Mo(C6H6)2/SiH3Cl thermal ALD of MoSi2 (Mo(C6H6)2 dosed first) on Si-terminated t-MoSi2(112) (t = tetragonal), doses: 10 Pa for 2 s then 100 Pa for 10 s, with 5 s purges by a mean-field microkinetic model on RPBE//rev-vdW-DF2 (worse than guessing on published processes) (remark: this model missed its lab check; the model has no sink for the precursor's carbon, so any that stays limits growth; some by-products' volatility is assumed; saturation is unsure, as dense layers rebuild the surface; no growth of MoSi2; that may be false, as this functional puts deposition too far uphill) => net growth per cycle (GPC) of Mo at 100 °C 0.00 atoms/nm², net growth per cycle (GPC) of Si at 100 °C 0.00 atoms/nm², net growth per cycle (GPC) of Mo at 200 °C 0.00 atoms/nm², net growth per cycle (GPC) of Si at 200 °C 0.00 atoms/nm², net growth per cycle (GPC) of Mo at 300 °C 0.00 atoms/nm², net growth per cycle (GPC) of Si at 300 °C 0.00 atoms/nm²
thermal ALD of molybdenum films on the Mo(110) substrate by sequential exposures to [Mo(acac)3] and N2O, doses: 10 Pa for 2 s then 100 Pa for 10 s, with 5 s purges, acac: acetylacetonate by a mean-field microkinetic model on rev-vdW-DF2 (worse than guessing on published processes) (remark: this model missed its lab check; the precursor already loosens a ligand as it lands; the model has no sink for the precursor's carbon, so any that stays limits growth; saturation is unsure, as dense layers rebuild the surface; no growth of Mo, with solid MoO2 favoured; that may be false, as this functional puts deposition too far uphill) => net growth per cycle (GPC) of Mo at 100 °C 0.00 atoms/nm², net growth per cycle (GPC) of Mo at 200 °C 0.00 atoms/nm², net growth per cycle (GPC) of Mo at 300 °C 0.00 atoms/nm²
thermal atomic layer deposition of Mo3Si on the silicon-terminated (110) surface of Mo3Si from Mo(N(CH3)2)4, SiCl4 and H2 pulsed in that order, doses: 10 Pa for 2 s then 100 Pa for 10 s then 100 Pa for 10 s, with 5 s purges by a mean-field microkinetic model on optB88-vdW//rev-vdW-DF2 (worse than guessing on published processes) (remark: this model missed its lab check; growth from the precursor alone may be false; the model has no sink for the precursor's carbon, so any that stays limits growth; saturation is unsure, as dense layers rebuild the surface; unlimited, CVD-like growth from an endless supply of gas, off the film's composition, with solid C favoured; the precursor alone deposits more if its residues can form a compound; not yet steady) => net growth per cycle (GPC) of Mo at 100 °C 0.57 atoms/nm², net growth per cycle (GPC) of Si at 100 °C 0.096 atoms/nm²